First-principles data

1. BaZn2Bi2 in P-3m1: BEEF-vdW (remark: doubtful: the cell is unstable against strain in DFT) elastic constant C11 54.71 GPa, elastic constant C12 17.76 GPa, elastic constant C13 19.58 GPa, elastic constant C33 49.95 GPa, elastic constant C44 -4.21 GPa
2. Be2SrCs2F8 in R-3m: SevenNet-0+D3(BJ) (machine-learned potential) elastic constant C11 41.83 GPa, elastic constant C12 43.30 GPa, elastic constant C13 17.74 GPa, elastic constant C33 44.52 GPa, elastic constant C44 17.40 GPa
3. SnAu2Ag2 in P3m1: PET-MAD-S 1.6 (machine-learned potential) elastic constant C11 77.77 GPa, elastic constant C12 89.06 GPa, elastic constant C13 71.20 GPa, elastic constant C33 101.6 GPa, elastic constant C44 10.19 GPa
4. ordered Li0.5Na0.5AlSe2 in I-42m, at the lattice parameters of LiAgAl2Se4: GGA-PBEsol elastic constant C11 61.59 GPa, elastic constant C12 52.41 GPa, elastic constant C13 40.95 GPa, elastic constant C33 63.84 GPa, elastic constant C44 -1.51 GPa
5. Bi2LaIn2Ag in P-3m1: MACE-MPA-0 (machine-learned potential) elastic constant C11 53.15 GPa, elastic constant C12 53.71 GPa, elastic constant C13 41.84 GPa, elastic constant C33 59.36 GPa, elastic constant C44 12.55 GPa
6. KBrF6 in R-3m: DFT-LDA (remark: doubtful: the cell is unstable against strain in DFT) elastic constant C11 63.12 GPa, elastic constant C12 28.28 GPa, elastic constant C13 16.93 GPa, elastic constant C33 60.30 GPa, elastic constant C44 -4.71 GPa
7. iron diboride in P6/mmm: MACE-MPA-0 (machine-learned potential) elastic constant C11 488.5 GPa, elastic constant C12 248.9 GPa, elastic constant C13 183.8 GPa, elastic constant C33 226.2 GPa, elastic constant C44 -24.68 GPa
8. Au4GeSb3 in Pm-3m: PET-OMAD-S (machine-learned potential) elastic constant C11 170.3 GPa, elastic constant C12 46.53 GPa, elastic constant C44 -0.71 GPa
9. LuN2 in Fm-3m: GGA-PBEsol (remark: doubtful: the cell is unstable against strain in DFT) elastic constant C11 -38.78 GPa, elastic constant C12 244.2 GPa, elastic constant C44 46.44 GPa
10. WMoPt2 in P4/mmm: r²SCAN (remark: doubtful) elastic constant C11 633.0 GPa
11. Al5PtCu4 in P4/mmm: PET-OMat-S (machine-learned potential) elastic constant C11 118.7 GPa, elastic constant C12 122.5 GPa, elastic constant C13 118.2 GPa, elastic constant C33 196.9 GPa, elastic constant C44 71.82 GPa
12. IrNbPb2O6 in Fm-3m, at the lattice parameters of Ba2NbIrO6: GGA-PBEsol elastic constant C11 293.6 GPa, elastic constant C12 111.8 GPa
13. Ru3Si in Fm-3m: r²SCAN (remark: doubtful: the cell is unstable against strain in DFT) elastic constant C11 246.3 GPa, elastic constant C12 252.0 GPa, elastic constant C44 103.6 GPa
14. Al2Mo in I4/mmm, at the lattice parameters of CoAl2: HISS (remark: doubtful: differences from other cells or methods may come from unequal k-meshes, smearings or other settings) elastic constant C11 192.7 GPa, elastic constant C12 523.6 GPa, elastic constant C13 285.8 GPa, elastic constant C33 467.2 GPa, elastic constant C44 138.7 GPa
15. Ga2AlP2As in I4/mmm: PET-OMAD-S (machine-learned potential) elastic constant C11 127.7 GPa, elastic constant C12 95.95 GPa, elastic constant C13 39.74 GPa, elastic constant C33 191.5 GPa, elastic constant C44 -27.47 GPa
16. InBr2I in P63/mmc, on the lattice of TlBr2I: GGA-PBEsol elastic constant C11 9.25 GPa, elastic constant C12 7.96 GPa, elastic constant C13 12.58 GPa, elastic constant C33 24.79 GPa, elastic constant C44 -0.78 GPa